DFT results

SrRhF7 (C2/m) by DFT (r2SCAN) -> mass that the first step gives off as F2 5.9 %
alpha-CrF$_{4}$ by r²SCAN+rVV10 -> mass that the first step gives off as F2 14.8 %
AgMgF$_{5}$ (Imma, #74) by DFT (r2SCAN) -> mass that the first step gives off as F2 2.9 %
CaRhF$_{7}$ (P2$_{1}$, #4) by DFT (r2SCAN) -> mass that the first step gives off as F2 6.9 %
CuSnF7 (Imma) by DFT (r2SCAN) -> mass that the first step gives off as F2 6.0 %